La4Te3S (Cmmm) was studied in r2SCAN+rVV10, where its average interband ε₂ between 800 and 2500 nm equals 24.

Within r²SCAN, BaSrGa2Ge2 (P6_3/mmc) is found to have an average interband ε₂ between 800 and 2500 nm of 15.

Sc2RhGa2 (P4/mbm) was studied in r²SCAN, where its average interband ε₂ between 800 and 2500 nm equals 32.

Within r²SCAN, Nb4Ru4Ir5 (I4/m) is found to have an average interband ε₂ between 800 and 2500 nm of 58.

Ca3ZnIn (Cmcm) was studied in r²SCAN, where its average interband ε₂ between 800 and 2500 nm equals 34.

Within r²SCAN, Sc3AsN (Cmcm) is found to have an average interband ε₂ between 800 and 2500 nm of 15.

Y4Bi2PSe (P2/m) was studied in r2SCAN+rVV10, where its average interband ε₂ between 800 and 2500 nm equals 4.9.

Within r²SCAN, Sr2Ca6PtAg (Fm-3m) is found to have an average interband ε₂ between 800 and 2500 nm of 24.

Within r²SCAN, Ba2Rh2In3 (C2/m) is found to have an average interband ε₂ between 800 and 2500 nm of 34.

V2Al5Ge5 (Cmcm) was studied in r²SCAN, where its average interband ε₂ between 800 and 2500 nm equals 36.

YAmN2 (R-3m) was studied in r²SCAN, where its average interband ε₂ between 800 and 2500 nm equals 10.

Sr3Mg2Zn (P4/mmm) was studied in r²SCAN, where its average interband ε₂ between 800 and 2500 nm equals 21.

Within r²SCAN, Hf3Tc2In (P4/mmm) is found to have an average interband ε₂ between 800 and 2500 nm of 18.

Within r²SCAN, Ti10Ga3As3 (P-62m) is found to have an average interband ε₂ between 800 and 2500 nm of 34.

Within r²SCAN, Zr3RuRh2Ga3 (P-62m) is found to have an average interband ε₂ between 800 and 2500 nm of 36.

Within r2SCAN+rVV10, Nd2Bi (I4/mmm) is found to have an average interband ε₂ between 800 and 2500 nm of 22.

La2Pd3ZnSb4 (P-4m2) was studied in r²SCAN, where its average interband ε₂ between 800 and 2500 nm equals 24.

Within r2SCAN+rVV10, Y8SbP3Te4 (R-3m) is found to have an average interband ε₂ between 800 and 2500 nm of 6.0.

Nb3VC2As2 (P3m1) was studied in r²SCAN, where its average interband ε₂ between 800 and 2500 nm equals 36.

L10 MnGa (P4/mmm) was studied in r²SCAN, where its average interband ε₂ between 800 and 2500 nm equals 36.

ScRuRhAl (Pmmm) was studied in r²SCAN, where its average interband ε₂ between 800 and 2500 nm equals 20.

Within r²SCAN, Ca3Pd4As4 (Pmmm) is found to have an average interband ε₂ between 800 and 2500 nm of 22.

Sc3ZnAl3Si2 (P-62m) was studied in r²SCAN, where its average interband ε₂ between 800 and 2500 nm equals 30.

La2Au4GeSi3 (P-4m2) was studied in r²SCAN, where its average interband ε₂ between 800 and 2500 nm equals 31.

Within r²SCAN, Mg3IrAg2 (Cmmm) is found to have an average interband ε₂ between 800 and 2500 nm of 42.

PdZnAl4 (I4_1/amd) was studied in r²SCAN, where its average interband ε₂ between 800 and 2500 nm equals 18.

Mn5Ir (Cmmm) was studied in r²SCAN, where its average interband ε₂ between 800 and 2500 nm equals 27.

Within r²SCAN, CaYPt2 (Amm2) is found to have an average interband ε₂ between 800 and 2500 nm of 15.

Y2HfPt9 (P4/mmm) was studied in r²SCAN, where its average interband ε₂ between 800 and 2500 nm equals 15.

Within r²SCAN, Y6GaP2S3 (C2/m) is found to have an average interband ε₂ between 800 and 2500 nm of 15.

GeNb2Se6 (C2/m) was studied in r2SCAN+rVV10, where its average interband ε₂ between 800 and 2500 nm equals 9.5.

Y5ZrSb6 (C2/m) was studied in r2SCAN+rVV10, where its average interband ε₂ between 800 and 2500 nm equals 8.3.